Computed values

At the r2SCAN meta-GGA level, La and Sc on each other's sites in La3ScO6 (Cmc21) (charge: 0) shows a site-exchange energy for two neighboring atoms of 1.35 eV.

According to r2SCAN meta-GGA, the (101) surface plane of TbCu4Al8 (I4/mmm) (terminated by a half-occupied layer of Al, with Al and Cu2Al2 beneath) has a work function φ of 4.32 eV.